Computed values

Within HSE06, an N dangling bond (backed by three Ga) with added H near the interface of SiO2 on the polar faces of GaN (1.1 Å deep in GaN, interface 2, N-face (000-1) GaN/SiO2) (remark: one site in one model; a lower structure may be missing; not checked against measurements) is found to have a binding energy (positive if bound) relative to interstitial H 4.8 Å into the GaN (Fermi level at the VBM of GaN) of 1.73 eV, a binding energy (positive if bound) relative to interstitial H 4.8 Å into the GaN (Fermi level at mid-gap of GaN) of 3.33 eV and a binding energy (positive if bound) relative to interstitial H 4.8 Å into the GaN (Fermi level at the CBM of GaN) of 2.80 eV.